Calculated properties

[r2SCAN on HSE06 geometries] wurtzite AlN [P63mc], Ge on Al's site next to interstitial N, charge -1, spin 1/2, about Cs symmetry, nucleus: N with 1 N at 1.47 Å, 1 Ge at 1.79 Å and 3 Al at 2.02 to 2.18 Å, part of the defect, 1.79 Å from the atom with the most spin (remark: this charge is never the stable one): e²Qq/h (¹⁴N) = 5.40 MHz, atomic spin population (Voronoi partitioning) = -0.010 electrons